First-principles data

Within r2SCAN+rVV10, thallium tetrachloroaurate (TlAuCl4) (space group C2/m) is found to have a lowest optical vibration at Γ of 37 cm⁻¹ and a highest vibration at Γ, with the longitudinal shift of 361 cm⁻¹. CsGaS2-mC16 (space group C2/c) was studied in r2SCAN+rVV10, where its lowest optical vibration at Γ equals 38 cm⁻¹ and its highest vibration at Γ, with the longitudinal shift equals 393 cm⁻¹.